DFT results

Q: What does GGA-PBE give for CdCuO2 (R3m) (-0.5% uniaxial strain along [0001])?
A: The magnetic moment is 0.15 μB/atom.

Q: What does PET-OMAD-S (machine-learned potential) give for TiMoN2 (R-3m) (at 3 GPa)?
A: The average volume per atom is 9.5 Å³/atom.

Task: estimate the r2SCAN+rVV10 result for WTaSTe$_3$ (P3m1) (at a pressure of 6 GPa).
Answer: density of states within about 0.2 eV of the Fermi energy 0.826 states/eV per atom

Q: What does optB86b-vdW give for Sr2TiSnO6 (Pmm2) (on the lattice of Ba2TiSnO6) (remark: doubtful)?
A: The electron band mass is 0.39 mₑ.